Within the study of a magnetic slab (r2SCAN), Mn2Co3Si (P-3m1) is found to have a surface moment enhancement Δm of the element with the largest magnetic moment of 0.53 μ_B.
C3S2 (Cmce) was studied in r2SCAN+rVV10 (remark: no self-trapped carrier was found), where its EST (hole) equals 0.00 eV.
A (10-13)-oriented surface of Ti2Ni3Ge (P63/mmc) was studied in r²SCAN, where its γ_surf equals 2.1 J m⁻².
A (20-1)-oriented surface of Ge3AsP2 (C2/m) was studied in r2SCAN+rVV10, where its γ_surf equals 0.2 J m⁻².